First-principles data

Crystal, System, Functional, Remark, Result
"hydroxylated monoclinic-phase HfO2 (-111), OH site density 2.3 per nm² terminal plus 2.3 per nm² bridging", "reaction O-H* + VO(OiPr)3 → O-VO(OiPr)2* + iPrOH (first ligand exchange), 1.31 nm² surface cell", RPBE//r2SCAN+rVV10, r2SCAN+rVV10 missed its lab check on barriers; includes a rearrangement after desorption, "overall reaction barrier, maximum energy rise from any state to a subsequent state, including product desorption 1.01 eV"
H in-diffusion at Al-terminated Al3Ti(110), "1.4 H atoms/nm², from the lowest-energy site within 2.15 Å below the surface to the lowest-energy site at a depth of 2.15–5 Å", rev-vdW-DF2, not checked against measurements, "energy barrier for the entire pathway, neglecting zero-point vibrational energy 0.19 eV; barrier zero-point correction ΔZPE 0 eV; pre-exp. factor (300 °C) 7.8e+12 s⁻¹"
"(100) crystal plane of beta-phase ZrF4, as a surface", "ligand transfer F* + SiCl4 → Cl* + SiFCl3, which hands Cl to a top Zr atom (originally bonded to 6 F; already with 2 Cl in place of as many F), 1.54 nm² surface cell", RPBE//r2SCAN+rVV10, r2SCAN+rVV10 missed its lab check on barriers; includes a rearrangement after desorption, "overall activation energy with desorption included, taken as the largest climb from any state to a later one 2.46 eV"
upward diffusion of subsurface nitrogen at the Al/Ir-terminated (110) facet of IrAl, "initial state: most stable site 2.15–4.3 Å deep, final state: most stable subsurface site down to 2.15 Å, moving atom: the most weakly adsorbed of 3 N per cell (5.9 nm⁻²), others remain adsorbed", BEEF-vdW on rescaled rev-vdW-DF2 geometries, "not checked against measurements; the layer reconstructs the surface, and other reconstructions may be lower; a whole plane shifted sideways, so it may depend on the slab's size", "energy barrier for the entire pathway, neglecting zero-point vibrational energy 0.93 eV"